DFT results

According to PBEsol, AlB2-type NbB2 (P6/mmm) has a mean density of states in a window of roughly ±0.2 eV centred on EF of 0.330 states/eV per atom, a mean Fermi velocity ⟨vF⟩ of 8.351 10⁵ m/s, a VRH shear modulus G of 220.8 GPa, an E_Hill of 532.8 GPa, an elastic stiffness c11 of 621.2 GPa and an elastic stiffness c12 of 121.4 GPa. Experimentally, it has a Young's modulus of 630 GPa.
According to PBEsol, Zr3HfO8 (#38) (+3.6% shear strain between [001] and [010]) (remark: doubtful) has a hole eff. mass (directional harmonic avg.) of 1.732 m_0.